When amorphous Si55B29H11C5 at 2.268 g/cm³ is calculated with r2SCAN+rVV10 (remark: a learned potential made the glass), the harmonic heat capacity (100 K) is 0.284 J/(g K), the harmonic heat capacity (150 K) is 0.470 J/(g K), the harmonic heat capacity (200 K) is 0.624 J/(g K), the harmonic heat capacity (250 K) is 0.747 J/(g K), the harmonic heat capacity (300 K) is 0.842 J/(g K) and the harmonic heat capacity (400 K) is 0.973 J/(g K).
When a-Ge31Te69 is calculated with r2SCAN+rVV10 (remark: a learned potential made the glass), the harmonic heat capacity (100 K) is 0.179 J/(g K), the harmonic heat capacity (150 K) is 0.201 J/(g K), the harmonic heat capacity (200 K) is 0.211 J/(g K), the harmonic heat capacity (250 K) is 0.216 J/(g K), the harmonic heat capacity (300 K) is 0.219 J/(g K) and the harmonic heat capacity (400 K) is 0.222 J/(g K).
We ran r2SCAN+rVV10 on a-Si0.51Al0.49O1.457N0.199 (remark: a learned potential made the glass) and found that its harmonic heat capacity (500 K) is 0.989 J/(g K) and its harmonic heat capacity (600 K) is 1.05 J/(g K).
We ran r2SCAN+rVV10 on amorphous 26.2Ta2O5·46.2ZrO2·15.4Y2O3·12.3Sc2O3 (remark: a learned potential made the glass) and found that its harmonic heat capacity (500 K) is 0.456 J/(g K) and its harmonic heat capacity (600 K) is 0.472 J/(g K).